compound, space group, functional, heat of formation [eV per atom]
tetragonal Ta3Mo2, No. 139, mBEEF, -0.18